First-principles data

C2 Mg1 Mn1 O6 (01-12) [R-3], outermost layer a half layer of C2O2, subsurface 2 O by r2SCAN+U → surface energy γ 0.81 J/m2
paracelsian-type SrGa2Si2O8, magnesium replacing gallium, 4e Wyckoff site, (x, y, z) = (0.43, 0.07, 0.73) by r2SCAN with HSE06 band edges → emission FWHM at room temperature for electron capture in charge state 0 0.80 eV
sulvanite-type Cu3TaS4 [P-43m], titanium replacing tantalum by HSE06 → (1-/0) acceptor level above the valence band 0.52 eV, (1-/0) acceptor level below the conduction band 2.40 eV
Pt1 S1 Sb1 [P213] by r2SCAN → electronic density of states N(EF) with SO coupling 0.42 per eV per atom
CuMn(PO4)2 [P21/m], (10-1) surface, ending in 2 O over O by r2SCAN → surface energy γ 0.58 J/m2
O1 Zn1, magnesium–zinc defect pair (Mg_Zn–Zn_i) by HSE06 (remark: Mg_Zn–Zn_i(+2) has rearranged away from the named sites) → defect magnetic moment μ in the q = +2 state 0 Bohr magnetons
BaZnO2 [P3121] by r2SCAN → formation energy -2.26 eV per atom
zinc-blende ZnS [F-43m] by r2SCAN → ΔE_hull 0.0 meV/atom, cohesive energy 3.19 eV per atom, ρ 4.13 g cm⁻³ [lab value: cohesive energy 609 kJ/mol (zinc blende), density 4.1 g/cm³ (sphalerite)]
Lu4Zr3O12 [P1], interstitial Zr by DD-RSH-CAM → (3+/4+) transition level above the valence band 4.54 eV, (3+/4+) transition level below the conduction band 2.69 eV, (2+/3+) triple donor level above the valence band 4.81 eV, (2+/3+) triple donor level below the conduction band 2.42 eV, (1+/2+) double donor level above the valence band 5.25 eV, (1+/2+) double donor level below the conduction band 1.98 eV
Co2 O8 P2 Sr1 (0 0 1) [P-1], outermost layer Sr, subsurface O by r2SCAN+U → outward relaxation of surface Sr atoms relative to the slab center -0.38 Å
Al8 Pd1 Y2 (0 0 1) [P4/mmm], outermost layer Y, subsurface Al by r2SCAN → WF 3.05 eV
Cd2 Hg1 Mg1 Se4 [I-42m], self-trapped hole (STH) by r2SCAN+rVV10 (remark: no self-trapped carrier was found) → self-trapping energy EST 0.00 eV
B2 RuSi, dilute boron replacing silicon by r2SCAN → solution energy E_sol at solute saturation 0.99 eV, volume change -1.6 Å³ per solute atom
As1 Be1 P1 Sn1 (0 1 0) [Cc], outermost layer As, subsurface Sn, from the bulk band edges by HSE06 → valence band maximum below the vacuum level 5.32 eV
BaAl2Si3O4N4 [Cmc21], (110) surface, ending in Ba over N, from the bulk band edges by HSE06 → valence band maximum below the vacuum level 5.44 eV
(Bi0.625As0.375)2S3 [Pnma], disordered solid solution by r2SCAN+rVV10 → formation energy -0.33 eV per atom